* HfCuGa in P63/mmc, no. 194: r2SCAN calculated density 10.81 g/cm^3, formation energy with respect to competing phases 44 meV per atom, energy of cohesion 4.79 eV per atom, electronic density of states at the Fermi level N(E_F) 0.63 per eV per atom
* La2MgMnO6 in R-3: HSE06 with independent particles HSE06 Abbe number 26.2, electronic dielectric constant ε_∞ (HSE06, IPA) 4.60, optical absorption coefficient at 193 nm (HSE06 bands) 41.33 per μm
* Mg2SbN3 in C2/m, no. 12: r2SCAN volume 10.7 Å³ per atom
* inverse spinel Zn2SnO4 in Imma: HSE06 κ_L along the highest-κ_L direction (BTE, HSE06, 300 K) 14.38 W m⁻¹ K⁻¹